* HfTi2GeO8 (Pm), neutral Ge interstitial, 24-atom cell, from the pure elements: PET-OMat-S (machine-learned potential) energy of formation 1.6 eV
* SnGeSi6 (Amm2), neutral vacancy on the germanium sublattice, 64-atom host supercell, chemical potentials taken from the elemental phases: PET-OMAD-S (machine-learned potential) energy of formation 2.8 eV